r²SCAN+rVV10 gives magnesium-doped ZrO2, antipolar orthorhombic phase (Pbca), 6.25% of cation sites doped, 3.12% of oxygen sites vacant as compensation (clamped to the polar phase's (111) plane at 0% biaxial strain, in its own lowest orientation, one quasi-random Zr30Mg2O62 cell) a cell volume per cation of 33.84 Å³ and an in-plane film stress, averaged over the two in-plane directions (tensile > 0) of 2.7 GPa.
r²SCAN+rVV10 predicts that antipolar orthorhombic ZrO2 (space group Pbca) in which yttrium substitutes for 3.12% of the cations and hydrogen for 1.56% of the anions (stress-free, one quasi-random Zr31YO63H cell) has a cell volume per cation of 33.78 Å³.
r²SCAN+rVV10 predicts that polar orthorhombic (Pca21) HfO2 with N on 1.56% of the anion sites and H on 1.56% of the anion sites (stress-free, Hf32O62NH cell) has a cell volume per cation of 33.12 Å³ and a mean displacement of the anions along the polar axis from the cubic fluorite positions of 0.285 angstrom.
r²SCAN+rVV10 gives La,H-codoped polar orthorhombic HfO2 (Pca2₁) with La on 6.25% of cation sites and H on 3.12% of anion sites (stress-free, one quasi-random Hf30La2O62H2 cell, lowest unconstrained path found for polarization reversal in 32 formula units) a saddle-point volume per cation site of 33.43 Å³ and a calculated VBM–CBM gap (at the transition state) of 4.56 eV.
r²SCAN+rVV10 predicts that polar orthorhombic Hf0.5Zr0.5O2 (No. 29) with 3.12% of the anions replaced by N and 1.56% of the O sites vacant to balance charge (clamped to the polar phase's (001) plane at 0% biaxial strain, in its own lowest orientation, one quasi-random Hf16Zr16O61N2 cell) has a cell volume per cation of 33.61 Å³ and an in-plane film stress, averaged over the two in-plane directions (tensile > 0) of 0.0 GPa.
r²SCAN+rVV10 predicts that Pca2₁ ZrO2 with La on 6.25% and Nb on 6.25% of the cation sites ((001) film at 0% biaxial strain, one quasi-random Zr28La2Nb2O64 cell, uniform polarization reversal with oxygen crossing the cation planes, through Pbcm) has a saddle-point volume per cation site of 33.81 Å³ and a calculated VBM–CBM gap (at the transition state) of 3.64 eV.
r²SCAN+rVV10 gives vacancy-compensated Sr-doped Pca2₁ Hf0.5Zr0.5O2, Sr on 3.12% of cation sites and vacancies on 1.56% of O sites ((001) film at +1% biaxial strain, one quasi-random Zr16Hf15SrO63 cell, lowest unconstrained path found for polarization reversal in 32 formula units) a saddle-point volume per cation site of 34.49 Å³ and a calculated VBM–CBM gap (at the transition state) of 4.04 eV.
r²SCAN+rVV10 gives antipolar Pbca-Hf0.5Zr0.5O2 with 6.25% of the host cations replaced by magnesium and 12.5% by tantalum (stress-free, one quasi-random Hf13Zr13Ta4Mg2O64 cell) a cell volume per cation of 32.79 Å³.
r²SCAN+rVV10 gives zinc blende Zn0.67Mg0.33O with Sr on 4.17% of the cation sites (stress-free, one quasi-random Zn30Mg16Sr2O48 cell) a cell volume per cation of 23.98 Å³.
r²SCAN+rVV10 gives sphalerite-type AlN with Zn and Ge occupying 8.33% and 8.33% of the cation sublattice, respectively (stress-free, one quasi-random Al40Zn4Ge4N48 cell) a cell volume per cation of 21.10 Å³.
r²SCAN+rVV10 predicts that Be/Si co-substituted GaN in the layered hexagonal phase, kept flat, with cation-site fractions of 8.33% and 8.33%, respectively (stress-free, one quasi-random Ga40Be4Si4N48 cell) has a cell volume per cation of 21.33 Å³ and a c/a ratio of 1.454.
r²SCAN+rVV10 gives Pca2₁ Hf0.5Zr0.5O2 with Al on 3.12% and P on 3.12% of the cation sites (stress-free, one quasi-random Hf15Zr15AlPO64 cell, uniform polarization reversal with oxygen crossing the cation planes, through Pbcm) a saddle-point volume per cation site of 32.75 Å³ and a calculated VBM–CBM gap (at the transition state) of 4.41 eV.
r²SCAN+rVV10 gives antipolar orthorhombic (Pbca) HfO2 with Ba on 6.25% of the cation sites and Ta on 12.5% of the cation sites (stress-free, one quasi-random Hf26Ta4Ba2O64 cell) a cell volume per cation of 33.56 Å³.
r²SCAN+rVV10 gives Pca2₁ Hf0.5Zr0.5O2 with Sr on 3.12% and W on 3.12% of the cation sites (stress-free, one quasi-random Hf15Zr15SrWO64 cell, uniform polarization reversal with the polar and spacer layers swapping roles) a saddle-point volume per cation site of 33.98 Å³ and a calculated VBM–CBM gap (at the transition state) of 3.18 eV.
r²SCAN+rVV10 gives AlN (wurtzite), Sr content 8.33% and Ti content 8.33% of cation sites (stress-free, one quasi-random Al40Sr4Ti4N48 cell, uniform polarization reversal through the layered hexagonal structure) a saddle-point volume per cation site of 21.28 Å³, a (c/a)_TS of 1.274 and a calculated VBM–CBM gap (at the transition state) of 1.45 eV.
r²SCAN+rVV10 predicts that polar orthorhombic (Pca21) HfO2 with N on 3.12% of the anion sites and compensating vacancies on 1.56% of the O sites ((001) film at 0% biaxial strain, Hf32O61N2 cell) has a cell volume per cation of 33.21 Å³, a mean displacement of the anions along the polar axis from the cubic fluorite positions of 0.274 angstrom and an in-plane film stress, averaged over the two in-plane directions (tensile > 0) of 0.0 GPa.